Calculations on K13Sr6O6 (space group P4/mmm) with r2SCAN yield a volume of 48 A^3/atom.
Calculations on WTeSe (space group P6̄m2, #187) (carriers: holes) with a thermal average over PBEsol's bands (fitted to HSE06's, with spin-orbit coupling) yield a hole conductivity effective mass (HSE06 bands) of 0.601 m_0.
Calculations on Mg4NiO5 (space group R-3m) (temperature: 300) with r²SCAN+U yield a 4-phonon to total scattering rate ratio τ_4ph⁻¹/τ_tot⁻¹ for heat-carrying modes (phonon BTE, r2SCAN+U, 300 K) of 7.0 %, a phonon mean free path at 50% cumulative lattice thermal conductivity at room temperature (BTE, r2SCAN+U) of 22.2 nm and a gain in phonon thermal conductivity at room temperature with a single isotope per element (r2SCAN with a Hubbard U) of 8.2 %.
With PBE0, we obtain for calcium-ferrite-type CaGa2O4 (space group Pnma) a formation energy of -2.3 eV atom⁻¹.